Computed values

Within optB88-vdW//r2SCAN+rVV10, the reaction O-H* + GaCl3 → O-GaCl2* + HCl on amorphous SiO2 surface with an OH density of 4.1 nm⁻² (A = 1.45 nm² per cell) (remark: r2SCAN+rVV10 missed its lab check on barriers; one patch of a glass that a learned potential made; the reference surface relaxed to a lower form; the slab has a lower form) is found to have a transition-state energy (relative to the separated reactants) of -0.45 eV. Within optB88-vdW//r2SCAN+rVV10, the reaction [C6H6N]* + HfCl4 → Cl* + [C6H6N]HfCl3 at a full inhibitor layer of aniline (bound by aniline + OH* → C6H6N* + H2O; 4.2 per nm²) on Cu2O(100) slab with 5.6 bridge-bonded OH per nm² (native Cu oxide model) (A = 1.43 nm² per cell) (remark: not checked against measurements; from a constrained structure, not a true saddle) is found to have a transition-state energy (relative to the separated reactants) of 1.07 eV and an activation barrier (from the adsorbed state) of 1.61 eV. The reaction HfCpCl3 → Hf(C5H5)Cl2* + Cl* (HfCpCl3 = trichloro(cyclopentadienyl)hafnium) at a full inhibitor layer of acetic acid (bound by AcOH → C2H3O2* + ½ H2; 7.6 per nm²) on Ru(0001) (clean surface) (A = 1.57 nm² per cell) was studied in r2SCAN+rVV10 (remark: not checked against measurements; from a constrained structure, not a true saddle; the inhibitors move aside, over an unknown barrier), where its transition-state energy (relative to the separated reactants) equals 4.98 eV, its activation barrier (from the adsorbed state) equals 5.43 eV and its shift of the transition-state energy by the inhibitor (inhibited less uninhibited surface, each at its best site) equals 7.86 eV. The reaction Hf(NEtMe)4 → Hf(NEtMe)3* + NEtMe* (Hf(NEtMe)4 = tetrakis(ethylmethylamido)hafnium) at a full inhibitor layer of butanal (bound by butanal → C4H7O* + ½ H2; 4.0 per nm²) on W(110) (clean surface) (A = 1.48 nm² per cell) was studied in optB88-vdW//r2SCAN+rVV10 (remark: not checked against measurements; from a constrained structure, not a true saddle; the inhibitors move aside, over an unknown barrier), where its transition-state energy (relative to the separated reactants) equals 3.34 eV, its activation barrier (from the adsorbed state) equals 4.27 eV and its shift of the transition-state energy by the inhibitor (inhibited less uninhibited surface, each at its best site) equals 6.03 eV. The reaction Si-C + NH3 → Si-NH2 + H-C of one molecule with one Si-C bond in a-SiCN:H with 21 at.% H (modeled as Si46N32C26H28) (lowest among the bonds of this kind examined) was studied in PBE0-D3(BJ) on r2SCAN+rVV10 geometries (remark: barely checked against measurements; the glass is a bond-switching model; this glass's gap and easiest reactions may be those of defects; probably about 0.2 eV too low, to judge by coupled cluster on molecules), where its transition-state energy (relative to the free gas and the empty glass) equals 0.19 eV. Within optB88-vdW//r2SCAN+rVV10, the reaction Ru(EtCp)2 → C14H17Ru* + H* (by C-H scission, on the surface's metal atoms; Ru(EtCp)2 = bis(ethylcyclopentadienyl)ruthenium) at a full inhibitor layer of butyltrihydroxysilane (bound by Si(nBu)(OH)3 → SiC4H11O3* + ½ H2; 5.6 per nm²) on pristine TiN(100) (A = 1.78 nm² per cell) (remark: not checked against measurements; a surface atom is drawn up, over an unknown barrier; from a constrained structure, not a true saddle) is found to have a transition-state energy (relative to the separated reactants) of 8.27 eV and a shift of the transition-state energy by the inhibitor (inhibited less uninhibited surface, each at its best site) of 8.06 eV. Within optB88-vdW//r2SCAN+rVV10, the reaction O-H* + HfCl4 → O-HfCl3* + HCl at a full inhibitor layer of bis(dimethylamino)dimethylsilane (bound by SiMe2(NMe2)2 + H* → SiC4H12N* + C2H7N; 2.3 per nm²) on hydroxylated ZrO2(-111) in the monoclinic phase, with 4.5 bridging OH/nm² (A = 1.33 nm² per cell) (remark: not checked against measurements; a higher saddle may lie on the way; from a constrained structure, not a true saddle; the reference layer relaxed to a lower form; the true top may be higher) is found to have a transition-state energy (relative to the separated reactants) of 2.33 eV, an activation barrier (from the adsorbed state) of 2.79 eV and a shift of the transition-state energy by the inhibitor (inhibited less uninhibited surface, each at its best site) of 4.43 eV. The reaction N-H* + Ru(EtCp)2 → N-Ru(EtCp)* + EtCpH (Ru(EtCp)2 = bis(ethylcyclopentadienyl)ruthenium) at a full inhibitor layer of benzoic acid (bound by PhCOOH + NH2* → C7H5O2* + NH3; 4.3 per nm²), less one molecule per cell, on amorphous Si3N4 with surface densities of 4.3 NH2 and 4.3 NH per nm² (A = 1.16 nm² per cell) was studied in ωB97M-V//r2SCAN+rVV10 (remark: not checked against measurements; from a constrained structure, not a true saddle; its edge-sharing tetrahedra may be unusually reactive; one patch of a glass that a learned potential made; the slab has a lower form), where its transition-state energy (relative to the separated reactants) equals 4.72 eV, its activation barrier (from the adsorbed state) equals 5.72 eV and its shift of the transition-state energy by the inhibitor (inhibited less uninhibited surface, each at its best site) equals 2.73 eV.